DFT results

compound & symmetry & case & theory & result & experimental value \\
\hline
n = 2 Ruddlesden–Popper Sr3Ti2O7 & - & - & GGA-PBE & ρ_calc 4.94 g cm⁻³; formation energy ΔE_cp relative to the most competing phases -2 meV/atom; cohesive energy of the solid 6.19 eV per atom & - \\
YScPt2 & No. 11 & - & r²SCAN & total magnetic moment per atom 0.0 Bohr magnetons per atom & - \\
Nb2S2F & No. 139 & - & GGA-PBE & volume per atom 15 A^3/atom & - \\
Lu2O2IBr & P2/m & - & HSEsol & calculated minimum direct band gap 3.50 eV; calculated fundamental gap including spin–orbit effects 3.30 eV; ρ_calc 7.59 g cm⁻³; formation energy ΔE_cp relative to the most competing phases 29 meV/atom & - \\
UPt2B & P6222 & - & r²SCAN & enthalpy of formation -0.8 eV per atom & - \\
Sr4Fe3CrO8 & No. 123 & transition: Curie & r2SCAN linear response & Curie-Weiss temperature from linear response -263 K & - \\
MgNi2O4 & I41/amd & - & r²SCAN & enthalpy of formation -1.6 eV per atom & - \\
Be3BC & No. 166 & - & r²SCAN & total magnetic moment per atom 0.0 Bohr magnetons per atom & - \\
Sr4ZrN4 & No. 63 & no spin & GGA-PBE & volume per atom 20 A^3/atom & - \\
InBr2 & No. 88 & - & r2SCAN+rVV10 & enthalpy of formation -0.9 eV per atom & - \\
Na2Fe(SO4)2·2H2O & P-1 & - & r²SCAN & site magnetic moment (max.) 3.43 Bohr magnetons; saturation magnetization 0.00 T; E(lowest non-FM order) − E(FM) -4 meV per magnetic atom & - \\
rock-salt LiI & - & - & HSE & enthalpy of formation -1.3 eV per atom & formation enthalpy -271 kJ/mol (cubic) \\
CoHfF6 & No. 225 & - & r²SCAN & total magnetic moment per atom 0.0 Bohr magnetons per atom & - \\
Na2CdSn & No. 194 & - & HSE & calculated band gap E_g 0.0 eV & - \\
BAsO3 & No. 146 & - & r²SCAN & volume per atom 28 A^3/atom & - \\
chalcopyrite LiInTe2 & - & - & HSE & enthalpy of formation -0.8 eV per atom & - \\